formula	case	method	result
first transition state in the aqueous cleavage of the Ga-O bond of Ga(OH)2(H2O)-OSn(OH)3 (a cluster model of an oxide of In, Ga, Zn or Sn, such as IGZO or ITO) by HF with H3O⁺	3 further explicit waters, etchant at 1 mol/L, its parts already together, a path on which the metal first binds the new group; at this point: Ga-F forms and 2 H transfers	B3LYP-D4/C-PCM	length of the Ga–O bond to the leaving group 1.983 Å; imaginary-mode frequency ν_i (magnitude) 92 1/cm; forming Ga–F bond distance 2.496 Å; angle between the forming bond and the leaving-group bond 81 deg
gaseous Ga(OH)(Me-amd)2⁺	doublet, cation of: bis(N,N'-dimethylacetamidinato)(hydroxo)gallium	ωB97X-D3(BJ)	r(Ga-O) 1.789 Å; minimum Ga–N distance between central atom and ligand 1.943 Å; longest Ga–N distance from the central atom to a ligand 2.262 Å; minimum bond angle θ(N–Ga–N) 60 deg; maximum bond angle θ(N-Ga-N) 152 deg; smallest nitrogen–gallium–oxygen angle 88 deg